Computed values

Sn2Te5 (#1)
functional: r2SCAN+rVV10
net magnetic moment μ: 0.00 μ_B/atom

BiAlS3 (#40)
functional: r2SCAN+rVV10
net magnetic moment μ: 0.00 μ_B/atom

La15Ni8O32 (#8)
functional: r2SCAN+U
remark: the magnetic order is undecided
net magnetic moment μ: 0.24 μ_B/atom

HgCd4Se5 (#156)
functional: r2SCAN+rVV10
net magnetic moment μ: 0.00 μ_B/atom